Computed values

amorphous Ga-Zn-O with Ga:Zn = 1:2, O atom (neighbours Ga at 1.81 Å (which has 4 O), Zn at 1.94 Å (4 O), Zn at 2.02 Å (4 O), Zn at 2.21 Å (4 O)), quenched sample no. 4, free of defects, convolved with a 1 eV broadening function, energies calibrated on the observed peak of ZnO
functional: r2SCAN with a full core hole
remark: such values missed their lab check; a learned potential made the glass
photon energy at which the O K-edge absorption cross section first reaches 0.25 Mb: 532.24 eV
O K-edge absorption centroid position in the 528–548 eV window: 538.70 eV
location of the 1st of 3 maxima in the O K-edge absorption cross-section: 535.1 eV
O K-edge absorption peak energy (2nd of 3 peaks): 537.4 eV
photon energy at the 3rd of 3 O K-edge absorption maxima: 541.8 eV

amorphous In-Ga-Zn-O (In:Ga:Zn = 4:1:1), In atom (neighbours O at 2.16, 2.22, 2.27, 2.32 and 2.49 Å; H at 1.78 Å; nearest metal Zn at 3.15 Å; 1.78 Å from the defect) at two interstitial H from a split H2 (charge 0; as one H on metal and a hydroxyl; the metals nearest to either H are In at 1.8 Å, In at 2.6 Å, In at 2.6 Å, In at 2.6 Å and In at 2.7 Å)
functional: DFT-r2SCAN
remark: not checked against measurements; a learned potential made the glass; with the core hole its sign may differ
initial-state In 1s core-level binding energy shift relative to the In average in the defect-free film: 0.29 eV
initial-state chemical shift of the In 1s XPS binding energy from the same atom's defect-free value: -0.32 eV

amorphous In-Ga-Zn-O (In:Ga:Zn = 2:3:1), O atom (bonded to 1 In and 2 Ga at 1.88 to 2.21 Å), pristine, quenched model 6
functional: r2SCAN with semicore states
remark: such values missed their lab check; a learned potential made the glass
NQCC C_Q for ¹⁷O: 4.54 MHz

clean Si(001)-2×1, reaction SnH4(g) → SnH3* + H* (dissociative adsorption) at the two atoms of one dimer (bare Ge and bare Ge), 2.36 nm² cell
functional: transition-state theory on r2SCAN+rVV10
remark: this method missed its lab check on barriers
common logarithm of the rate constant in s⁻¹ for the adsorbed reactant to cross the barrier at 400 °C: 9.8
common logarithm of the rate constant in s⁻¹ for the adsorbed reactant to cross the barrier at 600 °C: 10.2
common logarithm of the rate constant in s⁻¹ for the adsorbed reactant to cross the barrier at 800 °C: 10.5
common logarithm of the rate constant in s⁻¹ for the adsorbed reactant to cross the barrier at 1000 °C: 10.6

amorphous In-Ga-O with In:Ga = 1:1, In atom (bonded to 5 O; 3.27 Å from the defect) at an O vacancy holding two H (charge 0; as two H on metals; the missing O was bonded to 2 In and 2 Ga; nearest metals Ga at 2.2 Å, Ga at 2.2 Å, In at 2.3 Å, In at 2.8 Å and In at 3.4 Å)
functional: LAK on r2SCAN geometries
remark: such values missed their lab check, which had only other elements; a learned potential made the glass
QCC C_Q for In-115: -81 MHz

layered hexagonal (held flat) AlN with Mg on 12.5% of the cation sites and Zr on 12.5% of the cation sites, with the dopants confined to every second basal plane, unstrained Al36Mg6Zr6N48 supercell
functional: DFT (LDA)
remark: not checked against measurements
energy relative to the wurtzite-type (B4) structure: 113.3 meV per formula unit

Hf-substituted wurtzite ZnO (cation-site fraction 4.17%) with compensating cation vacancies (cation-site fraction 4.17%), fully relaxed Zn44Hf2O48 supercell, one special quasi-random structure
functional: r2SCAN+rVV10
mean Bader charge on Hf atoms: 2.58 e

the gas-phase dissociation Ni(CO)2(NCMe)⁺ (rearranged) → Ni(CO)2 + MeCN⁺, NCMe: acetonitrile
functional: ωB97M-V//ωB97X-D3(BJ)
remark: not checked against measurements; unsure, as CCSD(T) disagrees; the double hybrid and the other functionals disagree
ΔE_diss(0 K): 6.59 eV